Q: What does r²SCAN give for a (0 1 0) slab of Ga2La3Rh4 (C2/m) (t_film = 8.4 Å)?
A: The density of electronic states g(E) within roughly 0.2 eV on either side of the Fermi level is 0.678 states/eV per atom.

Q: What does r2SCAN+rVV10 give for FeO6RaTe (P312) (remark: doubtful: the run may have ended in a false, metastable or unconverged electronic or spin state)?
A: The largest on-site spin moment is 3.413 μ_B.

Q: What does Stillinger-Weber (force field) give for Hg3S2Se (P3m1)?
A: The V/N is 26.1 Å^3/atom.

Task: estimate the vdW-DF2 result for a (11-20) slab of GeMoO2 (R-3m) (t_film = 5.6 Å).
Answer: E_vac − EF 4.56 eV